{"compound": "unsupported 8-cation-layer (001) slab cleaved from ferroelectric o-ZrO2 (Pca21)", "system": "polar axis along c, bare slab, optimized in-plane lattice constants, areas and face labels from the as-cut cell and its polarization", "method": "LDA on r²SCAN+rVV10 geometries", "remark": "not checked against measurements", "energy of the crystal that it was cut from relative to the bulk monoclinic (P21/c) phase [meV per cation]": 40.1}